FePS (No. 14), Si-for-P substitution, with 6.25% silicon
functional: r2SCAN+rVV10
remark: doubtful: the cell isn't fully relaxed
computed largest energy gap near the Fermi level: 0.635 eV
computed gap between the highest occupied and lowest unoccupied levels: 0.000 eV
experiment: undoped FePS (arsenopyrite type, P21/c): band gap = 0.25 eV (ceramic, thermal gap, from resistivity above 500 K, resistivity vs temperature)

(010)-oriented Ti3Se surface (No. 63), t_film = 4.7 Å
functional: LDA
remark: doubtful: it includes the strain energy of another functional's geometry
surface energy: 2.08 J m⁻²

Sr4Pt4InGaSn6 (P1)
functional: PET-MAD-S 1.6 (machine-learned potential)
compression modulus: 56 GPa

GaCd2CuTeS3 (No. 8)
functional: r²SCAN
ΔH_f: -0.63 eV/atom